Computed values

HSE06 gives BaAu2SiTe4 (space group I222) a calculated VBM–CBM gap of 0.53 eV. r2SCAN predicts that AgAuSn2 (space group R3m) has an absorptive part of the interband relative permittivity at 0.5 eV of 59, an absorptive part of the interband relative permittivity at 0.75 eV of 46, an absorptive part of the interband relative permittivity at 1 eV of 62, an absorptive part of the interband relative permittivity at 1.25 eV of 48, an absorptive part of the interband relative permittivity at 1.5 eV of 36 and an absorptive part of the interband relative permittivity at 2 eV of 14. HSE06 predicts that Y4SrS5 (space group C2/m) has a calculated VBM–CBM gap of 0.00 eV. r2SCAN predicts that Au2InGa2 (space group P63/mmc) has a bulk modulus K of 91 GPa.